Calculated properties

| compound | system | functional | remark | result |
|---|---|---|---|---|
| monoclinic HfO2 | H at an interstitial site, charge -1, atom: Hf with 1 H at 1.99 Å and 7 O at 2.05 to 2.31 Å, 2.0 Å from the defect | r²SCAN ΔSCF | such values missed their lab check, which had only other elements; the frozen core may make Hf's shifts 10 to 20% too large | change in hafnium 4f binding energy from its perfect-crystal value -0.53 eV; initial-state Hf 4f binding-energy shift with respect to the pristine crystal -0.37 eV; final-state relaxation contribution to the Hf 4f BE shift from the perfect-lattice value -0.16 eV |
| bilayer of a-HfO2 on top of a-SiO2 | Hf atom (bonded to 6 O at 1.95 to 2.59 Å; 4.6 Å from the defect's centre; 1.7 Å into the amorphous HfO2 from the interface) at interstitial H (charge +1; 1.7 Å into the amorphous SiO2 from the interface) in a stack | PBEsol ΔSCF on HSE06 geometries | atoms' shifts narrowly missed their lab check; one small model of the interface; the frozen core made Hf's shifts 21% too large in test molecules | Hf 4f core-level shift (CLS) referenced to the same atom in the defect-free cell 0.29 eV; Hf 4f core-level shift in the initial-state approximation, with respect to the same atom in the absence of the defect 0.31 eV; final-state component of the Hf 4f CLS vs. the same atom in the defect-free cell -0.02 eV |